With GGA-PBEsol, we obtain for the step along [011] on the (100) surface of Cu [Fm-3m] (unreconstructed, one layer high, from the vicinal (5 -1 1) surface with terraces 6.3 Å wide, for the Cu atom with 7 neighbours within 3.03 Å) a z − z_bulk (z along the outward normal of the vicinal surface) of -0.12 Å, an average bond length change relative to bulk of -1.8 % and a mean energy of the filled d states (E_F set to zero) of -2.40 eV.
With GGA-PBEsol, we obtain for a step running parallel to [011] on Al-terminated (100) terraces of ruthenium monoaluminide (RuAl) [#221] (for the Al atom having 9 neighbors in a 3.09 Å radius, one-layer steps separated by 6.3 Å terraces on vicinal (3 -1 1), unreconstructed and stoichiometric, minimum-energy edge termination in PBEsol with chemical potentials halfway between their limits, edge atom with fewest neighbors is Al with 6) a z − z_bulk (z along the outward normal of the vicinal surface) of -0.15 Å and an average bond length change relative to bulk of -1.4 %.
Calculations on the [0-11] step (for a miscut toward (100)) on the (211) surface of molybdenum (Mo) [#229] (unreconstructed monatomic step, vicinal (833) surface, terrace width 9.9 Å, Mo atom with coordination number 7 (cutoff 3.25 Å)) with GGA-PBEsol yield a z − z_bulk (z along the outward normal of the vicinal surface) of -0.21 Å, an average bond length change relative to bulk of -3.5 % and a mean energy of the filled d states (E_F set to zero) of -2.10 eV.
With GGA-PBEsol, we obtain for the step running along the [1-10] direction on the (110) facet of nickel monoaluminide (NiAl) [#221] ((3 3 -1) vicinal, 8.6 Å terraces, step height 1 layer, no reconstruction, 2nd-lowest-energy edge termination (PBEsol, midpoint μ), min. CN = 7 at Ni, Al deficit 0.5 atoms/period vs bulk + terraces, mean of Ni sites with CN = 10 (r_cut = 2.98 Å)) a z − z_bulk (z along the outward normal of the vicinal surface) of -0.12 Å, an average bond length change relative to bulk of -2.0 % and a mean energy of the filled d states (E_F set to zero) of -1.96 eV.
Calculations on the (111) surface plane of cobalt disilicide (CoSi2) [#225] (fluorite-type structure, 15.3 Å slab, relaxed in the 1×1 cell, cut between atomic planes 1.53 Å apart, with Si outermost on both sides, for the Co atom 0.65 Å below the outermost atom) with r²SCAN yield an out-of-plane displacement Δz from the bulk site (positive outward) of 0.00 Å, an in-plane shift Δr_∥ from the bulk lattice site of 0.00 Å, a Bader charge of -1.09 e and a closest Co-Si contact of 2.263 Å.
With GGA-PBEsol, we obtain for the step running along the [1-10] direction on the (110) facet of tungsten silicide (WSi2) (C11b structure, unreconstructed, one layer high, from the vicinal (1 1 -1) surface with terraces 7.8 Å wide, second lowest-energy edge termination in PBEsol at midway chemical potentials, whose least coordinated atom is Si with 5 neighbours, stoichiometric, for the W atom with 8 neighbours within 3.13 Å) a z − z_bulk (z along the outward normal of the vicinal surface) of -0.14 Å, an average bond length change relative to bulk of -1.9 % and a mean energy of the filled d states (E_F set to zero) of -2.47 eV.
Calculations on the step along [001] on the (110) surface of MoSi2 (C11b structure, unreconstructed, one layer high, from the vicinal (320) surface with terraces 11.3 Å wide, mean over the Mo atoms with 8 neighbours within 3.13 Å) with GGA-PBEsol yield a z − z_bulk (z along the outward normal of the vicinal surface) of -0.09 Å, an average bond length change relative to bulk of -1.0 % and a mean energy of the filled d states (E_F set to zero) of -2.37 eV.
With r²SCAN, we obtain for the (10-10) surface of Al2O3 [R-3c] (corundum-type structure, 12.4 Å slab, relaxed in the 1×1 cell, cut between atomic planes 1.15 Å apart, with O outermost on both sides, for the Al atom 0.53 Å below the outermost atom) (remark: may depend on the slab's thickness) an out-of-plane displacement Δz from the bulk site (positive outward) of -0.27 Å, an in-plane shift Δr_∥ from the bulk lattice site of 0.13 Å, a Bader charge of 2.46 e and a closest Al-O contact of 1.719 Å.
With GGA-PBEsol, we obtain for the open ledge with line direction [11-2] on the (111)-oriented surface of nickel disilicide (NiSi2) (fluorite structure, unreconstructed, terrace ending in a whole Si-Ni-Si layer, one layer high, from the vicinal (132) surface with terraces 7.6 Å wide, second lowest-energy edge termination in PBEsol at midway chemical potentials, whose least coordinated atom is Si with 5 neighbours, with 1 more Si atom per period than the crystal and its terraces would have, for the Ni atom with 6 neighbours within 2.80 Å) a z − z_bulk (z along the outward normal of the vicinal surface) of -0.14 Å, an average bond length change relative to bulk of -1.2 % and a mean energy of the filled d states (E_F set to zero) of -2.84 eV.
With GGA-PBEsol, we obtain for the step running along the [0001] direction on the (10-10) facet of elemental ruthenium (Ru) [#194] ((3-1-20) vicinal slab, no reconstruction, step height 1 layer, terrace width 6.7 Å, short first interlayer spacing on the terrace, second-lowest-energy step-edge termination (PBEsol), minimum coordination number 5 at Ru, mean for Ru sites of coordination number 9 within 3.15 Å) a z − z_bulk (z along the outward normal of the vicinal surface) of 0.00 Å, an average bond length change relative to bulk of -0.7 % and a mean energy of the filled d states (E_F set to zero) of -2.94 eV.